Relaxed structures from a DFT study of interstitial O near the interface of Al2O3 on Al0.25Ga0.75N(0001)

They can include metastable forms and reference structures, such as a clean host or a free molecule. Learned potentials proposed many of the starting structures, and made any amorphous part.

A periodic cell (Al71Ga56H4N75O80, charge +2), relaxed in r2SCAN:
286
Lattice="11.4785 0 0 -0.4415 11.47 0 -0.3357 -0.4538 23.5157" pbc="T T T"
N 3.48 0.9 0.018
N 0.314 1.69 0.14
N 8.702 2.408 0.146
N 5.576 3.19 0.053
N 2.521 4.038 0.076
N 10.932 4.807 0.096
N 7.833 5.504 0.077
N 0.79 10.099 0.051
N 4.704 6.298 0.203
N 6.915 8.598 0.188
N 3.944 9.334 0.244
N 6.535 0.163 0.303
N 1.726 7.101 0.268
N 10.033 7.854 0.326
N 9.107 10.927 0.327
Ga 2.13 2.221 0.603
Al 5.188 1.463 0.679
Ga 10.454 3.024 0.722
Ga 7.341 3.73 0.678
Ga 4.307 4.474 0.743
Ga 2.553 10.611 0.714
Ga 1.202 5.276 0.769
Ga 9.562 6.012 0.796
Ga 6.53 6.771 0.774
Al 3.478 7.581 0.833
Ga 0.344 8.365 0.842
Ga 10.948 11.349 0.785
Al 8.278 0.724 0.869
Ga 8.659 9.099 0.892
Al 5.659 9.839 0.851
N 5.172 1.396 2.649
N 2.076 2.237 2.571
N 10.486 2.987 2.687
N 7.379 3.732 2.692
N 4.3 4.488 2.721
N 1.216 5.33 2.735
N 6.512 6.803 2.739
N 3.39 7.566 2.728
N 5.653 9.895 2.748
N 2.549 10.679 2.704
N 10.949 11.384 2.741
N 8.235 0.687 2.753
N 9.599 6.026 2.759
N 0.387 8.329 2.792
N 8.717 9.099 2.816
Al 3.388 0.998 3.012
Al 6.505 0.177 3.33
Ga 0.333 1.719 3.309
Ga 8.717 2.48 3.338
Ga 5.622 3.195 3.304
Ga 2.517 4.004 3.292
Ga 7.824 5.509 3.345
Ga 4.742 6.284 3.336
Ga 3.867 9.368 3.335
Ga 10.934 4.76 3.36
Al 1.671 7.062 3.357
Ga 10.063 7.816 3.368
Ga 6.948 8.58 3.397
Ga 0.809 10.133 3.388
Ga 9.164 10.896 3.378
O 3.006 1.323 4.8
N 6.621 0.128 5.241
N 0.234 1.74 5.291
N 8.754 2.474 5.308
N 5.641 3.191 5.281
N 2.511 4.046 5.268
N 10.914 4.711 5.332
N 7.811 5.539 5.306
N 4.805 6.274 5.301
N 1.661 7.058 5.265
N 10.036 7.833 5.327
N 3.878 9.304 5.299
N 0.847 10.129 5.348
N 9.215 10.822 5.34
N 7.004 8.541 5.357
N 3.791 0.54 5.594
Ga 8.357 0.658 5.93
Al 10.444 2.981 5.946
Ga 7.417 3.747 5.918
Ga 4.311 4.481 5.891
Ga 9.598 6.03 5.917
Al 6.534 6.791 5.908
Ga 3.442 7.507 5.923
Ga 0.328 8.321 5.938
Al 8.746 9.077 5.928
Ga 5.664 9.833 5.921
Ga -0.068 -0.084 5.969
Ga 5.435 1.43 5.991
Ga 1.855 2.42 5.994
Ga 1.186 5.311 5.95
Al 2.548 10.382 6.05
N 4.275 4.474 7.83
N 6.538 6.792 7.797
N 8.762 9.089 7.829
N -0.042 -0.061 7.927
N 8.308 0.692 7.894
N 5.207 1.43 7.917
N 2.061 2.219 7.9
N 10.499 2.898 7.859
N 7.445 3.69 7.875
N 1.253 5.218 7.922
N 9.621 6.003 7.861
N 3.441 7.597 7.872
N 0.349 8.303 7.887
N 5.595 9.858 7.874
N 2.566 10.54 7.906
Ga 4.77 6.28 8.428
Ga 6.544 0.152 8.534
Ga 3.405 0.894 8.5
Al 8.755 2.438 8.476
Ga 5.642 3.247 8.472
Al 2.581 3.973 8.498
Ga 10.908 4.715 8.518
Ga 7.849 5.518 8.479
Ga 1.683 7.043 8.523
Ga 10.061 7.778 8.519
Ga 6.979 8.594 8.452
Al 3.884 9.331 8.519
Ga 9.211 10.867 8.51
Al 0.321 1.676 8.565
Ga 0.788 10.067 8.584
N 4.775 6.265 10.341
N 8.784 2.45 10.364
N 5.611 3.265 10.392
N 2.658 3.969 10.393
N 7.821 5.526 10.423
N 6.949 8.684 10.382
N 3.871 9.394 10.396
N 6.471 0.193 10.489
N 3.37 0.881 10.467
N 0.309 1.674 10.499
N 10.881 4.688 10.482
N 1.699 7.021 10.487
N 10.069 7.748 10.46
N 0.85 10.031 10.528
N 9.225 10.872 10.458
Ga 7.414 3.71 10.934
Ga 1.24 5.193 10.904
Ga 5.12 1.509 11.043
Al 4.386 4.554 11.006
Ga 6.509 6.847 10.978
Ga 3.5 7.578 11
Ga 8.757 9.091 11.019
Al 5.608 9.883 11.02
Ga 8.293 0.67 11.06
Ga 2.09 2.22 11.085
Al 10.469 2.926 11.063
Al 2.561 10.587 11.123
Ga -0.051 -0.19 11.214
Ga 9.548 6 11.193
Ga 0.344 8.24 11.171
H 8.3 0.612 12.612
O 1.183 4.991 12.727
O 6.608 7.34 12.733
O 5.35 9.902 12.749
O 4.731 2.023 12.847
O 7.345 3.347 12.752
O 4.76 4.762 12.754
O 3.883 7.466 12.792
O 9.078 8.95 12.832
O 10.412 2.976 12.879
O 2.598 10.782 12.909
O 1.871 2.422 12.991
O 9.009 6.095 13.014
O -0.244 10.728 13.005
O 0.243 7.866 13.056
Al 5.697 3.38 13.636
Al 8.166 7.637 13.576
Al 0.516 3.575 13.686
Al 5.33 8.285 13.718
Al 8.768 2.86 13.763
Al 4.002 6.021 13.819
Al 0.852 6.37 13.8
Al 4.17 10.73 13.845
Al 3.317 2.165 13.995
Al 10.583 9.178 13.974
Al 1.149 11.152 14.202
O 8.694 1.256 14.573
O -0.352 5.331 14.592
O 2.419 6.164 14.665
O 5.551 0.404 14.814
O 4.154 3.541 14.837
Al 9.348 5.696 14.809
O 6.974 8.558 14.763
O 5.116 6.767 14.929
O 4.245 9.3 14.874
O 3.104 0.682 14.996
O 9.621 7.595 14.986
O 0.448 0.795 15.075
O 6.709 2.907 15.082
O 9.044 3.943 15.073
O 0.753 9.639 15.121
O 9.48 10.187 15.126
Al 10.175 0.44 15.254
Al 7.051 1.081 15.435
O 0.88 3.352 15.412
O 7.538 5.852 15.516
Al 8.004 9.548 15.856
Al 6.522 7.231 16.023
Al 7.503 4.141 16.184
Al -0.104 4.744 16.338
Al 4.518 0.758 16.356
Al 2.36 6.361 16.431
O 7.276 11.024 16.413
Al 0.551 1.935 16.558
Al 4.344 3.871 16.581
Al 4.036 9.035 16.566
O 2.523 8.107 16.747
O 10.291 1.307 16.762
O 9.755 5.692 16.818
Al 0.995 9.115 16.779
O 0.736 6.163 16.864
Al 9.661 7.475 16.91
O 6.15 1.35 17.035
O 7.997 8.167 16.984
O 3.81 2.273 17.118
O 5.927 4.436 17.207
O 5.32 7.955 17.227
O 3.259 5.113 17.298
O 10.81 8.787 17.302
O 3.954 10.669 17.301
O -0.203 3.419 17.558
O 8.48 3.715 17.676
Al 7.157 0.302 17.937
O 1.514 1.339 18.003
Al 9.6 2.395 17.955
O 1.572 9.818 18.365
Al 9.075 5.259 18.558
O 8.477 1.121 18.661
Al 3.24 2.233 18.787
O 9.724 7.12 18.864
Al 5.07 7.59 18.946
Al 5.885 4.56 19.021
Al 10.27 9.218 18.971
Al 1.513 -0.078 19.102
O 5.897 10.716 19.092
O 2.103 3.597 19.235
Al 2.922 5.235 19.235
O 8.675 10.03 19.213
Al 4.082 10.579 19.212
O -0.639 10.932 19.176
Al 0.269 3.365 19.338
O 4.65 5.926 19.299
O 1.678 6.572 19.349
O 3.745 8.738 19.274
O 3.396 0.538 19.478
O 10.55 2.065 19.481
O 4.788 3.199 19.508
O 10.63 4.845 19.514
Al 1.944 8.374 19.52
Al 9.838 0.396 19.564
O 7.513 5.136 19.569
Al -0.185 6.585 19.694
Al 7.1 9.611 19.723
O 6.499 8.014 19.809
O 0.114 8.443 19.953
O 1.575 -0.335 21.019
O 6.68 1.977 21.234
O 0.527 3.523 21.217
O 3.037 5.065 21.159
O 3.983 10.541 21.194
O 9.279 0.534 21.293
O 2.041 8.593 21.345
O 3.406 2.217 21.432
Al 5.202 2.866 21.357
O 5.78 4.674 21.43
Al 3.181 0.385 21.522
O 8.906 3.767 21.465
Al 7.573 5.052 21.491
O 10.815 6.3 21.46
O 7.218 9.682 21.499
O 8.009 6.84 21.611
O 4.82 7.562 21.598
O 10.008 9.202 21.62
Al 0.461 9.52 21.609
Al 2.228 3.578 21.703
Al 10.571 4.474 21.68
Al 6.618 7.995 21.748
Al 8.314 2.038 21.757
Al 4.461 5.821 21.844
Al 3.668 8.926 21.886
Al 9.62 7.465 22.01
Al 8.734 10.398 22.02
H -0.076 1.198 22.636
H 6.238 -0.324 22.792
H 1.356 6.679 22.763

A periodic cell (Al71Ga56H4N75O80, charge +2), relaxed in r2SCAN:
286
Lattice="11.4785 0 0 -0.4415 11.47 0 -0.3357 -0.4538 23.5157" pbc="T T T"
N 3.501 0.896 0.012
N 5.596 3.205 0.023
N 8.724 2.408 0.143
N 2.533 4.017 0.097
N 10.949 4.803 0.102
N 7.848 5.51 0.069
N 0.799 10.094 0.055
N 0.345 1.685 0.171
N 4.713 6.3 0.202
N 6.924 8.597 0.185
N 3.951 9.334 0.245
N 6.564 0.151 0.266
N 1.737 7.089 0.277
N 10.042 7.851 0.326
N 9.124 10.923 0.324
Al 5.229 1.465 0.628
Ga 2.165 2.2 0.652
Ga 10.476 3.018 0.731
Ga 7.363 3.736 0.668
Ga 4.319 4.478 0.743
Ga 2.562 10.614 0.712
Ga 1.217 5.263 0.789
Ga 9.575 6.01 0.798
Ga 6.539 6.774 0.772
Al 3.487 7.582 0.839
Ga 0.354 8.356 0.844
Al 5.669 9.841 0.844
Ga 10.959 11.342 0.795
Al 8.296 0.723 0.86
Ga 8.667 9.098 0.892
N 5.266 1.424 2.553
N 2.136 2.184 2.645
N 8.263 0.687 2.743
N 10.521 2.974 2.695
N 7.418 3.745 2.673
N 4.312 4.49 2.717
N 6.52 6.804 2.736
N 3.397 7.571 2.736
N 5.655 9.902 2.741
N 2.552 10.678 2.705
N 10.957 11.372 2.75
N 1.242 5.304 2.753
N 9.619 6.019 2.758
N 0.395 8.31 2.791
N 8.721 9.093 2.816
Al 3.514 0.979 3.029
Al 6.528 0.189 3.302
Ga 0.363 1.698 3.334
Ga 8.74 2.48 3.333
Ga 5.66 3.213 3.275
Ga 2.544 3.968 3.32
Ga 7.839 5.517 3.343
Ga 4.748 6.287 3.34
Ga 3.865 9.379 3.341
Ga 10.951 4.749 3.37
Al 1.68 7.047 3.365
Ga 10.067 7.81 3.368
Ga 6.946 8.586 3.396
Ga 0.807 10.115 3.391
Ga 9.17 10.891 3.379
N 3.879 1.116 4.862
N 6.595 0.158 5.217
N 0.224 1.722 5.307
N 8.759 2.481 5.303
N 5.697 3.278 5.254
N 2.531 3.948 5.293
N 10.921 4.703 5.341
N 7.813 5.564 5.303
N 4.782 6.301 5.304
N 1.657 7.027 5.273
N 10.003 7.821 5.327
N 3.813 9.398 5.309
N 9.176 10.82 5.34
N 6.965 8.563 5.355
N 0.757 10.052 5.35
O 2.816 0.712 5.636
Ga 8.33 0.672 5.928
Ga 5.413 1.501 5.924
Ga 7.446 3.772 5.921
Ga 4.312 4.493 5.894
Ga 9.598 6.022 5.926
Al 6.516 6.805 5.907
Ga 3.426 7.555 5.921
Ga 0.295 8.268 5.949
Al 8.713 9.076 5.929
Ga 5.622 9.873 5.919
Ga 11.369 -0.102 5.975
Al 10.445 2.971 5.952
Ga 1.207 5.269 5.956
Ga 1.836 2.354 6.084
Al 2.429 10.4 6.06
N 5.148 1.429 7.826
N 4.256 4.478 7.83
N 6.523 6.795 7.795
N 8.742 9.085 7.829
N -0.066 -0.063 7.935
N 8.28 0.696 7.887
N 10.481 2.895 7.866
N 7.429 3.689 7.872
N 1.244 5.214 7.928
N 9.606 5.996 7.867
N 3.425 7.604 7.871
N 0.328 8.29 7.896
N 5.57 9.865 7.867
N 2.537 10.542 7.902
N 2.016 2.239 7.988
Ga 4.753 6.283 8.425
Ga 6.952 8.603 8.45
Ga 6.496 0.173 8.511
Ga 3.373 0.897 8.501
Al 8.736 2.439 8.478
Ga 5.616 3.231 8.453
Al 2.567 3.98 8.524
Ga 10.897 4.71 8.524
Ga 7.829 5.518 8.483
Ga 1.67 7.04 8.526
Ga 10.038 7.774 8.526
Al 3.858 9.341 8.516
Ga 9.181 10.867 8.513
Al 0.289 1.673 8.599
Ga 0.764 10.061 8.594
N 4.762 6.266 10.339
N 8.768 2.449 10.363
N 5.596 3.257 10.377
N 2.65 3.975 10.415
N 7.805 5.524 10.425
N 6.932 8.685 10.38
N 3.855 9.395 10.394
N 6.451 0.196 10.468
N 3.357 0.879 10.469
N 0.287 1.667 10.525
N 10.87 4.684 10.488
N 1.687 7.02 10.491
N 10.053 7.744 10.466
N 0.832 10.028 10.535
N 9.209 10.866 10.459
Ga 7.396 3.705 10.929
Ga 1.228 5.193 10.915
Ga 5.107 1.505 11.041
Al 4.381 4.553 11.007
Ga 6.495 6.851 10.977
Ga 3.489 7.58 11
Ga 8.737 9.09 11.021
Al 5.592 9.892 11.012
Ga 8.268 0.669 11.06
Ga 2.077 2.219 11.087
Al 10.45 2.923 11.074
Al 2.547 10.587 11.125
Ga -0.073 -0.194 11.226
Ga 9.532 5.995 11.197
Ga 0.33 8.238 11.175
H 8.313 0.612 12.607
O 1.17 4.989 12.736
O 6.6 7.341 12.733
O 5.34 9.904 12.745
O 4.724 2.023 12.847
O 7.336 3.345 12.751
O 4.76 4.763 12.754
O 3.876 7.466 12.792
O 9.069 8.948 12.834
O 10.4 2.979 12.888
O 2.588 10.782 12.912
O 1.863 2.419 12.996
O 9.002 6.094 13.018
O -0.255 10.724 13.013
O 0.235 7.865 13.06
Al 5.692 3.38 13.636
Al 8.157 7.635 13.577
Al 0.508 3.57 13.689
Al 5.323 8.287 13.715
Al 8.756 2.859 13.769
Al 3.998 6.02 13.82
Al 0.846 6.37 13.805
Al 4.163 10.733 13.844
Al 3.311 2.166 13.997
Al 10.575 9.175 13.979
Al 1.143 11.151 14.203
O 8.69 1.26 14.586
O -0.357 5.336 14.602
O 2.415 6.164 14.668
O 5.548 0.403 14.815
O 4.149 3.543 14.838
Al 9.343 5.697 14.812
O 6.968 8.559 14.764
O 5.11 6.768 14.93
O 4.24 9.302 14.873
O 3.102 0.682 14.998
O 9.616 7.597 14.99
O 0.445 0.796 15.078
O 6.705 2.909 15.083
O 9.038 3.945 15.076
O 0.75 9.638 15.125
O 9.475 10.187 15.129
Al 10.171 0.44 15.258
Al 7.048 1.081 15.438
O 0.875 3.352 15.416
O 7.535 5.854 15.519
Al 7.999 9.548 15.858
Al 6.517 7.231 16.023
Al 7.502 4.141 16.186
Al -0.107 4.744 16.343
Al 4.517 0.758 16.356
Al 2.359 6.359 16.435
O 7.272 11.023 16.417
Al 0.549 1.933 16.56
Al 4.345 3.871 16.581
Al 4.034 9.034 16.564
O 10.292 1.3 16.772
O 9.752 5.694 16.823
O 2.521 8.105 16.75
Al 0.995 9.116 16.78
O 0.737 6.157 16.878
Al 9.657 7.478 16.913
O 6.149 1.351 17.038
O 7.993 8.168 16.988
O 3.81 2.274 17.118
O 5.927 4.437 17.211
O 5.317 7.955 17.227
O 3.263 5.114 17.301
O 10.811 8.785 17.303
O 3.954 10.668 17.302
O -0.207 3.417 17.561
O 8.48 3.714 17.678
Al 7.156 0.303 17.939
O 1.515 1.34 18.006
Al 9.601 2.395 17.958
O 1.574 9.818 18.366
Al 9.079 5.259 18.56
O 8.476 1.122 18.666
Al 3.238 2.232 18.785
O 9.728 7.121 18.87
Al 5.071 7.59 18.946
Al 5.888 4.563 19.024
Al 10.274 9.215 18.974
Al 1.515 -0.08 19.103
O 5.899 10.716 19.094
O 2.104 3.596 19.232
Al 2.924 5.231 19.238
O 8.68 10.03 19.212
Al 4.085 10.578 19.211
O -0.635 10.931 19.179
Al 0.272 3.363 19.34
O 4.65 5.927 19.305
O 3.747 8.738 19.276
O 1.685 6.569 19.356
O 3.398 0.538 19.478
O 10.55 2.065 19.485
O 4.791 3.201 19.509
O 10.636 4.844 19.518
Al 1.948 8.373 19.521
Al 9.841 0.395 19.562
O 7.518 5.139 19.569
Al -0.178 6.583 19.694
Al 7.105 9.61 19.719
O 6.5 8.013 19.808
O 0.12 8.441 19.953
O 1.578 -0.336 21.021
O 6.692 1.987 21.236
O 0.535 3.518 21.223
O 3.04 5.054 21.169
O 3.987 10.54 21.192
O 9.286 0.532 21.293
O 2.046 8.592 21.347
O 3.412 2.215 21.433
Al 5.208 2.875 21.353
O 5.788 4.683 21.424
Al 3.185 0.384 21.519
O 8.917 3.772 21.467
Al 7.582 5.057 21.489
O 10.825 6.3 21.463
O 7.229 9.681 21.495
O 8.019 6.845 21.606
O 4.825 7.564 21.599
O 10.019 9.2 21.619
Al 0.467 9.518 21.609
Al 2.233 3.567 21.72
Al 10.583 4.474 21.684
Al 6.625 7.995 21.744
Al 8.33 2.042 21.753
Al 4.465 5.822 21.842
Al 3.672 8.926 21.884
Al 9.629 7.465 22.009
Al 8.745 10.396 22.016
H -0.02 1.198 22.665
H 6.289 -0.364 22.759
H 1.366 6.659 22.771

A periodic cell (Al71Ga56H4N75O80, charge +2), relaxed in r2SCAN:
286
Lattice="11.4785 0 0 -0.4415 11.47 0 -0.3357 -0.4538 23.5157" pbc="T T T"
N 3.489 0.904 0.018
N 0.79 10.101 0.048
N 0.322 1.69 0.142
N 2.53 4.037 0.082
N 10.931 4.803 0.091
N 7.833 5.501 0.076
N 8.704 2.405 0.159
N 4.703 6.296 0.211
N 6.917 8.592 0.188
N 3.947 9.335 0.242
N 6.536 0.152 0.32
N 5.597 3.177 0.331
N 1.726 7.1 0.266
N 10.033 7.855 0.319
N 9.109 10.929 0.329
Ga 2.137 2.219 0.62
Al 5.182 1.418 0.742
Ga 10.462 3.019 0.729
Ga 7.381 3.74 0.734
Ga 2.553 10.612 0.719
Ga 4.293 4.492 0.788
Ga 1.199 5.276 0.772
Ga 9.566 6.016 0.798
Ga 6.534 6.769 0.785
Al 3.476 7.585 0.838
Ga 0.343 8.366 0.841
Ga 10.95 11.349 0.79
Al 8.28 0.72 0.884
Ga 8.661 9.099 0.896
Al 5.663 9.829 0.861
N 2.08 2.236 2.578
N 5.165 1.372 2.7
N 10.489 2.986 2.689
N 7.394 3.735 2.734
N 1.214 5.33 2.733
N 6.513 6.8 2.743
N 3.391 7.567 2.729
N 2.547 10.676 2.704
N 10.951 11.384 2.742
N 8.237 0.684 2.764
N 4.294 4.495 2.758
N 9.601 6.027 2.757
N 0.388 8.328 2.788
N 8.72 9.097 2.815
N 5.656 9.888 2.754
Al 3.377 0.99 3.062
Ga 0.335 1.718 3.318
Ga 5.624 3.19 3.315
Ga 2.508 4.003 3.311
Ga 3.868 9.367 3.346
Al 6.513 0.163 3.359
Ga 8.729 2.471 3.36
Ga 10.933 4.76 3.366
Ga 7.831 5.518 3.366
Ga 4.745 6.293 3.356
Al 1.672 7.062 3.36
Ga 10.067 7.816 3.373
Ga 6.954 8.577 3.408
Ga 0.809 10.13 3.391
Ga 9.169 10.891 3.387
O 2.974 1.33 4.82
N 6.635 0.123 5.258
N 0.23 1.743 5.294
N 8.758 2.473 5.32
N 5.644 3.19 5.289
N 2.509 4.05 5.278
N 10.916 4.713 5.335
N 7.816 5.541 5.319
N 4.81 6.273 5.313
N 1.662 7.058 5.265
N 10.041 7.834 5.328
N 3.885 9.292 5.303
N 0.855 10.13 5.348
N 9.223 10.819 5.343
N 7.011 8.54 5.36
N 3.809 0.525 5.561
Ga 8.365 0.652 5.943
Ga 7.418 3.746 5.926
Ga 4.313 4.479 5.897
Ga 9.604 6.033 5.925
Al 6.538 6.794 5.918
Ga 3.444 7.506 5.928
Ga 0.333 8.324 5.941
Al 8.751 9.076 5.934
Ga 5.669 9.83 5.93
Ga -0.061 -0.083 5.972
Ga 5.436 1.423 5.99
Ga 1.854 2.419 6.002
Al 10.447 2.983 5.953
Ga 1.187 5.314 5.957
Al 2.563 10.384 6.043
N 4.278 4.475 7.834
N 6.542 6.794 7.803
N 8.767 9.089 7.831
N -0.038 -0.06 7.927
N 8.314 0.692 7.9
N 5.212 1.432 7.913
N 2.064 2.22 7.904
N 10.505 2.9 7.862
N 7.45 3.692 7.878
N 1.256 5.219 7.926
N 9.625 6.005 7.865
N 3.443 7.597 7.875
N 0.354 8.304 7.888
N 5.599 9.858 7.878
N 2.571 10.541 7.9
Ga 4.773 6.282 8.428
Ga 6.548 0.153 8.539
Ga 3.413 0.894 8.494
Al 8.76 2.439 8.48
Ga 5.647 3.245 8.471
Al 2.584 3.974 8.498
Ga 10.912 4.717 8.52
Ga 7.852 5.519 8.482
Ga 1.686 7.045 8.525
Ga 10.065 7.783 8.521
Ga 6.984 8.598 8.456
Al 3.888 9.333 8.518
Ga 9.216 10.867 8.517
Al 0.325 1.675 8.566
Ga 0.794 10.07 8.581
N 4.777 6.269 10.339
N 8.79 2.454 10.362
N 5.617 3.265 10.391
N 2.663 3.97 10.394
N 7.824 5.529 10.423
N 6.953 8.685 10.385
N 3.874 9.394 10.394
N 6.478 0.192 10.488
N 3.375 0.882 10.462
N 0.314 1.675 10.499
N 10.887 4.69 10.484
N 1.702 7.022 10.489
N 10.073 7.752 10.46
N 0.852 10.034 10.525
N 9.228 10.874 10.459
Ga 7.422 3.711 10.928
Ga 1.245 5.194 10.903
Ga 5.129 1.506 11.034
Al 4.393 4.556 10.998
Ga 6.512 6.85 10.976
Ga 3.503 7.58 10.998
Ga 8.76 9.095 11.018
Al 5.612 9.887 11.016
Ga 8.298 0.673 11.075
Ga 2.095 2.219 11.076
Al 10.473 2.926 11.058
Al 2.564 10.588 11.115
Ga -0.051 -0.19 11.212
Ga 9.553 6.005 11.186
Ga 0.348 8.245 11.168
H 8.312 0.649 12.616
O 4.773 4.77 12.742
O 1.19 4.992 12.728
O 6.602 7.336 12.735
O 5.348 9.898 12.746
O 4.741 2.023 12.841
O 7.356 3.355 12.75
O 3.879 7.463 12.793
O 9.074 8.953 12.834
O 10.423 2.976 12.876
O 2.596 10.778 12.9
O 1.875 2.419 12.987
O 9.018 6.107 13.007
O -0.245 10.727 13.006
O 0.247 7.873 13.055
Al 5.705 3.387 13.616
Al 8.158 7.639 13.57
Al 0.526 3.572 13.677
Al 5.324 8.284 13.712
Al 8.781 2.854 13.751
Al 4.003 6.015 13.816
Al 0.859 6.376 13.792
Al 4.167 10.731 13.834
Al 3.325 2.165 13.98
Al 10.578 9.177 13.97
Al 1.148 11.151 14.193
O 8.701 1.274 14.603
O -0.344 5.348 14.595
O 2.419 6.169 14.667
O 5.562 0.398 14.805
O 4.145 3.562 14.807
Al 9.359 5.709 14.789
O 6.97 8.564 14.76
O 5.111 6.767 14.931
O 4.237 9.303 14.868
O 3.113 0.675 14.976
O 9.633 7.605 14.987
O 0.447 0.798 15.075
O 6.701 2.914 15.074
O 9.052 3.953 15.055
O 0.757 9.646 15.127
O 9.479 10.189 15.129
Al 10.172 0.439 15.261
Al 7.056 1.091 15.429
O 0.872 3.355 15.409
O 7.554 5.871 15.484
Al 8.001 9.551 15.853
Al 6.522 7.234 16.012
Al 7.52 4.156 16.145
Al 4.527 0.75 16.328
Al -0.108 4.749 16.334
Al 2.357 6.364 16.43
O 7.276 11.027 16.415
Al 0.538 1.937 16.544
Al 4.347 3.881 16.544
Al 4.032 9.037 16.558
O 10.297 1.292 16.782
O 9.754 5.699 16.821
O 2.519 8.109 16.757
Al 0.994 9.126 16.782
O 0.74 6.153 16.885
Al 9.663 7.484 16.902
O 6.145 1.354 17.03
O 3.799 2.274 17.05
O 7.998 8.168 16.981
O 5.932 4.484 17.136
O 5.322 7.968 17.221
O 3.261 5.109 17.288
O 10.812 8.793 17.312
O 3.948 10.674 17.296
O -0.21 3.419 17.555
O 8.471 3.721 17.662
Al 7.155 0.306 17.93
O 1.521 1.331 17.989
Al 9.595 2.4 17.952
O 1.574 9.829 18.373
Al 9.072 5.268 18.55
O 8.462 1.138 18.669
Al 3.139 2.201 18.668
Al 5.895 4.619 18.923
O 9.723 7.127 18.871
Al 5.07 7.61 18.939
Al 10.261 9.216 18.982
Al 1.505 -0.083 19.12
O 5.89 10.731 19.093
O 2.097 3.589 19.212
Al 2.928 5.231 19.216
O 8.666 10.043 19.209
Al 4.075 10.59 19.204
O -0.644 10.935 19.2
Al 0.259 3.377 19.339
O 4.656 5.942 19.272
O 3.744 8.748 19.274
O 4.797 3.24 19.371
O 1.683 6.569 19.355
O 3.399 0.571 19.475
O 10.552 2.067 19.48
O 10.619 4.845 19.515
Al 1.945 8.374 19.521
Al 9.826 0.404 19.566
O 7.498 5.142 19.558
Al -0.184 6.587 19.694
Al 7.093 9.625 19.728
O 6.496 8.026 19.809
O 0.117 8.444 19.956
O 1.592 -0.318 21.025
Al 5.187 2.892 21.092
O 3.051 5.054 21.137
O 0.542 3.533 21.214
O 3.986 10.546 21.186
O 9.249 0.541 21.293
O 6.625 1.979 21.298
O 2.045 8.601 21.343
O 5.757 4.634 21.443
Al 3.208 0.4 21.533
O 3.487 2.252 21.452
O 8.89 3.757 21.459
Al 7.558 5.042 21.5
O 10.809 6.297 21.457
O 7.214 9.684 21.503
O 8 6.831 21.607
O 4.818 7.55 21.598
O 10.001 9.205 21.611
Al 0.465 9.528 21.611
Al 2.245 3.584 21.716
Al 10.566 4.469 21.679
Al 6.616 7.995 21.749
Al 8.286 2.039 21.779
Al 4.458 5.81 21.858
Al 3.672 8.928 21.884
Al 9.614 7.464 22.004
Al 8.729 10.401 22.024
H -0.065 1.199 22.637
H 6.226 -0.322 22.809
H 1.356 6.68 22.761
